Computed values

With SevenNet-0 (machine-learned potential), we obtain for BaPbBO3Br (space group P3) (remark: doubtful: the cell and its end members may not have kept one structure) a formation energy referenced to the P321 phases of Pb$_{2}$BO$_{3}$Br and Ba$_{2}$BO$_{3}$Br of -39.25 meV atom⁻¹.